With r2SCAN meta-GGA, we obtain for monoclinic Ti2WSiC4 (Pm) a mean distance from W to its 4 nearest neighbours of 2.026 Å.

Calculations on tetragonal WMoV2O10 (P-4) with DFT (PBEsol) (remark: doubtful) yield a mean distance from W to its 4 nearest neighbours of 1.787 Å.